Computed values

Mo(CO)6 adsorbed on bare W(110) (coverage 0.88 per nm², intact) was studied in vdW-DF2 (remark: at best metastable, as a reacted form is lower in r2SCAN+rVV10), where its shortest C-W bond length between adsorbate and surface equals 2.18 angstrom.